Simulation summary

[HSE06+SOC] junction between ZnS1−xTex (x = 0.5) and InxAl1−xP (x = 0.625), pseudomorphic on In0.95Ga0.05P(110): VBM of ZnS0.5Te0.5 relative to In0.625Al0.375P = 0.161 eV, theoretical energy gap of ZnS0.5Te0.5 = 1.83 eV, theoretical energy gap of In0.625Al0.375P = 1.85 eV
[r²SCAN+rVV10 with HSE06 band edges] SiH/HfSe2 heterobilayer: CBM of SiH relative to HfSe2 = 2.12 eV
[r2SCAN] TiNiAl in Cmcm, No. 63: crystallographic density Dx = 5.36 g/cm³, formation energy ΔEcp relative to the most competing phases = 27 meV atom⁻¹, E_coh = 4.86 eV atom⁻¹, electronic DOS g(EF) = 0.82 per eV per atom
[r²SCAN+rVV10 with HSE06 band edges] cubic perovskite RbCaF3(100) deposited on PbFCl-type LaSF(001): VBM of RbCaF3 relative to LaSF = -4.59 eV, CBM of RbCaF3 relative to LaSF = 1.78 eV